First-principles data

PbCaH4 [Pmn21]
functional: PBE+D3(BJ)
density of states within about 0.4 eV of the Fermi energy: 0.030 states/eV per atom

RuCo4Si10 [Immm], +1.5% biaxial strain parallel to (001)
functional: PBE
mean atomic volume: 13.4 Å^3/atom

Cu4As2Se [P-6m2]
functional: r²SCAN
density of states within about 0.2 eV of the Fermi energy: 0.588 states/eV per atom

bismuth scandate [Pnma]
functional: PBEsol
ΔHf: -2.46 eV atom⁻¹